Computed values

Formula & Space group & Theory & Elastic Debye temperature [K] \\
\hline
AsCdSSc & R3m & DFT-PBEsol & 182.6 \\
As$_{4}$Ba$_{2}$HfRh$_{2}$Ti & C222 & DFT-PBEsol & 232.7 \\
Al$_{2}$Ga$_{2}$InN$_{5}$ & Imm2 & DFT-PBEsol & 620.0 \\
GeSi$_{5}$Sn$_{2}$ & Pmm2 & PET-OMat-S (machine-learned potential) & 377.7 \\
BiCsF$_{6}$Rb$_{2}$ & R3 & PBEsol+D3 & 158.7 \\
RuTi & R$\bar{3}$m & DFT-r2SCAN & 503.3 \\
Ge$_{3}$MgS$_{2}$Se$_{2}$ & R$\bar{3}$m & DFT-PBEsol & 375.4 \\
C$_{2}$N$_{4}$NbV$_{5}$ & Amm2 & DFT-PBEsol & 778.0 \\
CuInPdY & F$\bar{4}$3m & DFT-PBEsol & 234.8 \\
P$_{3}$Sc$_{6}$Se$_{2}$Te & C2/m & DFT-PBEsol & 442.8 \\
Cd$_{2}$H$_{6}$Sr & P$\bar{3}$1m & DFT-PBEsol & 207.8 \\
BPSi$_{2}$ & I$\bar{4}$2d & DFT-PBEsol & 794.8 \\